When electrons in SrInAs [Pnma] is calculated with HSE06 with spin–orbit coupling, the thermoelectric power at 900 K and a carrier density of 1e+18 cm⁻³ is 0 μV/K, the thermoelectric power at 900 K and a carrier density of 1e+19 cm⁻³ is -1 μV/K, the thermoelectric power at 900 K and a carrier density of 1e+20 cm⁻³ is -13 μV/K and the thermoelectric power at 900 K and a carrier density of 1e+21 cm⁻³ is -59 μV/K. We ran HSE06 with spin–orbit coupling on n-type conduction in colquiriite-type LiCaGaF6 and found that its thermoelectric power at 900 K and a carrier density of 1e+18 cm⁻³ is -572 μV/K, its thermoelectric power at 900 K and a carrier density of 1e+19 cm⁻³ is -375 μV/K and its thermoelectric power at 900 K and a carrier density of 1e+20 cm⁻³ is -189 μV/K.